Simulation summary

At the DD-r2SCAN level, the vacancy–vacancy complex (V(O)–V(O)) in alpha-Al2O3 (R-3c) (spin-polarized, total moment 1 μB at charge state +1 and 0 μB at charge state 0) (remark: such values missed their lab check) shows a vertical emission energy if radiative (electron capture at charge +1) of 3.38 eV, a vertical photoionization energy (electron release from charge 0) of 5.81 eV, a vertical emission energy if radiative (hole capture at charge 0) of 4.34 eV and a vertical photoionization energy (hole release from charge +1) of 6.77 eV.
At the r2SCAN level, the tungsten–hydrogen complex (W(Hf)–H(i)) in monoclinic HfO2 (spin-polarized, total moment 0 μB at charge state +3 and 1 μB at charge state +2) (remark: the pair isn't bound at some charges; the host also self-traps holes; such energies were too low in their lab check) shows a vertical emission energy if radiative (hole capture at charge +2) of 1.20 eV and a vertical photoionization energy (hole release from charge +3) of 2.89 eV.
According to HISS, aluminum-site tungsten in w-AlN (spin-polarized, total moment 1 μB at charge state +2 and 2 μB at charge state +1) (remark: such values missed their lab check) has a vertical emission energy if radiative (electron capture at charge +2) of 3.15 eV, a vertical photoionization energy (electron release from charge +1) of 4.89 eV, a vertical emission energy if radiative (hole capture at charge +1) of 1.73 eV and a vertical photoionization energy (hole release from charge +2) of 3.47 eV.
According to r2SCAN, Au on Si's site next to Se on Si's site in diamond cubic Si (Fd-3m) (net spin 2 μB at charge +1 and 1 μB at charge 0) (remark: the spin is unsure; such energies were too low in their lab check) has a vertical emission energy if radiative (electron capture at charge +1) of 0.33 eV, a vertical photoionization energy (electron release from charge 0) of 0.59 eV, a vertical emission energy if radiative (hole capture at charge 0) of 0.18 eV and a vertical photoionization energy (hole release from charge +1) of 0.44 eV.
At the HSE06 level, interstitial hydrogen in MgO (Fm-3m) (spin-polarized, total moment 1 μB at charge state 0 and 0 μB at charge state -1) (remark: one charge is never the lowest (negative U); such energies were too low in their lab check) shows a vertical emission energy if radiative (electron capture at charge 0) of 0.34 eV, a vertical photoionization energy (electron release from charge -1) of 4.21 eV, a vertical emission energy if radiative (hole capture at charge -1) of 2.33 eV and a vertical photoionization energy (hole release from charge 0) of 6.20 eV.
According to HSE06, the nitrogen–vacancy complex (N(O)–V(Ga)) in beta-Ga2O3 (C2/m) (Ga site: 4-fold O coordination, mean distance 1.84 Å, O site: 3-fold Ga coordination, mean distance 1.87 Å, net moment 1 μB (q = -1) and 0 μB (q = -2), metastable geometry for q = -1) (remark: one charge is never the lowest (negative U); such energies were too low in their lab check) has a vertical emission energy if radiative (electron capture at charge -1) of 0.19 eV and a vertical photoionization energy (electron release from charge -2) of 3.44 eV.
At the HISS level, yttrium-site silicon in C-type Y2O3 (at the Y site with 6 O neighbors (average distance 2.28 Å), spin moment 1 μB in the +2 charge state and 0 μB in the +1 charge state) (remark: such values missed their lab check) shows a vertical emission energy if radiative (electron capture at charge +2) of 3.75 eV.
At the DD-r2SCAN level, indium-site cobalt in bixbyite In2O3 (at the In site with 6 O neighbors (average distance 2.18 Å), spin moment 4 μB in the 0 charge state and 3 μB in the -1 charge state) (remark: the host also self-traps holes; such values missed their lab check) shows a vertical emission energy if radiative (hole capture at charge -1) of 1.53 eV and a vertical photoionization energy (hole release from charge 0) of 3.40 eV.
At the HISS level, hafnium-site antimony in ZrHfO4 (Pc) (spin-polarized, total moment 1 μB at charge state 0 and 0 μB at charge state -1) (remark: one charge is never the lowest (negative U); the host also self-traps holes; such values missed their lab check) shows a vertical emission energy if radiative (hole capture at charge -1) of 2.23 eV and a vertical photoionization energy (hole release from charge 0) of 4.86 eV.
According to DD-r2SCAN, zirconium-site cadmium in m-ZrO2 (spin-polarized, total moment 1 μB at charge state -1 and 0 μB at charge state -2) (remark: one charge is never the lowest (negative U); the host also self-traps holes; such values missed their lab check) has a vertical emission energy if radiative (hole capture at charge -2) of 0.41 eV and a vertical photoionization energy (hole release from charge -1) of 2.81 eV.
According to DD-r2SCAN, a vacancy on the oxygen sublattice in rutile (TiO2) (spin-polarized, total moment 1 μB at charge state +1 and 2 μB at charge state 0) (remark: depends on the cell's size; the host also self-traps holes; such values missed their lab check) has a vertical emission energy if radiative (hole capture at charge 0) of 2.36 eV.
At the r2SCAN level, the vacancy–fluorine complex (V(Si)–F(i)) in 4H-SiC (h configuration on the Si sublattice, M(q = +1) = 0 μ_B, M(q = 0) = 1 μ_B) (remark: the same atoms are lower as another defect; the spin is unsure; such energies were too low in their lab check) shows a vertical emission energy if radiative (electron capture at charge +1) of 2.37 eV and a vertical photoionization energy (hole release from charge +1) of 0.23 eV.